Calculated properties

Q: What does PBE give for the (11-20) surface of RuIr [P-6m2] (6.8 Å film)?
A: The average distance from each atom to its closest neighbor is 2.600 angstrom, the film thickness (nucleus to nucleus) is 5.199 angstrom and the shortest nearest-neighbor distance is 2.595 angstrom.

Task: estimate the r2SCAN+rVV10 result for the rutile germanium dioxide(001) surface [P42/mnm, no. 136] (film thickness 8.7 Å).
Answer: electron affinity (EA) 6.54 eV

Task: estimate the r2SCAN+rVV10 result for the LiTiO2(001) surface [I41/amd, no. 141] (film thickness 4.2 Å).
Answer: density of states within about 0.2 eV of the Fermi energy 0.319 states/eV per atom

Task: estimate the PBE result for LaY3Al8 [P-4m2, no. 115].
Answer: cell volume per atom 20.9 Å³ per atom

Q: What does PBE give for a neutral missing fluorine atom (site 2 of 4) in NaSb3F10 [P63, no. 173] (simulation box of 28 atoms) (remark: doubtful)?
A: The largest on-site spin moment is 0.099 μ_B.

Task: estimate the HSE06@PBE result for aluminum incorporated on the carbon sublattice (site 1 of 2) in SnC3O8 [C2, no. 5] (1/6 substitution) (remark: doubtful).
Answer: computed widest DOS gap near the Fermi level EF 2.248 eV

Task: estimate the PBEsol result for the W4Ag(110) surface [I4/mmm, no. 139] (film thickness 9.1 Å).
Answer: density of states within about 0.2 eV of the Fermi energy 0.761 states/eV per atom

Q: What does MACE-MPA-0+D3(BJ) (machine-learned potential) give for ordered Cd0.75Zn0.25Te0.5Se0.5 [Cmm2, no. 35]?
A: The isotropic shear modulus μ (Hill approximation) is 13.72 GPa, the Young's modulus (Voigt–Reuss–Hill average) is 37.42 GPa and the maximum zone-centre phonon frequency ω_max of the modelled cell is 185.3 cm-1.